Calculated properties

NiAl intermetallic (#221), constant hydrostatic P = −2 GPa, tension ∥ [100], other σij relaxed, σ and ε referenced to the state under P alone; r2SCAN; d(Ni–Ni) (most elongated Ni–Ni bond, tensile strain ε = 27.5%): 3.661 Å; d(Ni–Ni) (most elongated Ni–Ni bond, tensile strain ε = 30%): 3.733 Å; d(Ni–Ni) (most elongated Ni–Ni bond, tensile strain ε = 32.5%): 3.805 Å; d(Ni–Ni) (most elongated Ni–Ni bond, tensile strain ε = 35%): 3.876 Å; d(Ni–Ni) (most elongated Ni–Ni bond, tensile strain ε = 37.5%): 3.948 Å
Ni (#225), under uniaxial tension along [211], all other stress components relaxed; PBEsol (remark: past the first instability in PBEsol); d(Ni–Ni) (most elongated Ni–Ni bond, tensile strain ε = 10%): 2.623 Å; d(Ni–Ni) (most elongated Ni–Ni bond, tensile strain ε = 12.5%): 2.668 Å; d(Ni–Ni) (most elongated Ni–Ni bond, tensile strain ε = 15%): 2.714 Å; d(Ni–Ni) (most elongated Ni–Ni bond, tensile strain ε = 17.5%): 2.761 Å; d(Ni–Ni) (most elongated Ni–Ni bond, tensile strain ε = 20%): 2.807 Å; d(Ni–Ni) (most elongated Ni–Ni bond, tensile strain ε = 22.5%): 2.854 Å